Simulation summary

| Crystal | Space group | Functional | Formation enthalpy [eV per atom] | experiment |
|---|---|---|---|---|
| BiMg2VO6 | Pnma | HSE06+D3 | -2.35 | - |
| rutile MgF2 | P42/mnm, #136 | BLYP | -3.71 | formation enthalpy = -263.5 kcal/mol, or -3.809 eV/atom (single crystal, 298 K) |
| HgIn2Te4 | I-42m | SCAN | -0.34 | - |
| cubic perovskite BaIrO3 | - | r2SCAN0 | -1.70 | - |
| marcasite-type OsP2 | Pnnm, #58 | GGA-PBEsol | -0.60 | formation enthalpy = -31.5 kcal/mol, or -0.455 eV/atom (298 K) |
| Ba3NiSb2O9 | P63mc | revPBE+D3 | -1.98 | - |
| BaV2O5(SeO3) | Pnma, #62 | SCAN | -2.37 | - |
| Ba2YCu4O8 (Y124) | - | r2SCAN+D4 | -1.92 | - |
| CuSCN | Pbca, #61 | vdW-DF2 | 0.07 | - |
| FeV2O4 | Fd-3m, #227 | rev-vdW-DF2 | -2.06 | - |
| tetragonal Nb5Ge3 | - | optB88-vdW | -0.45 | - |
| Na2Ti3O7 | P21/m | LAK | -3.05 | formation enthalpy = -3489.5 kJ/mol (298 K) |